Computed values

According to r²SCAN, an Y₅Ge₃(10-12) slab (P6₃/mcm, #193) has a workfunction of 3.40 eV.
According to the study of adsorption in HSE06 (starting from r2SCAN's structures), a GaIr₂La₂(11-1) slab (C2/c, #15) has an adsorption energy E_ads of H at the HSE06 level of -0.83 eV, an adsorption energy E_ads of S at the HSE06 level of -2.88 eV and an E_ads(H) − E_ads(S) (HSE06) of 2.06 eV.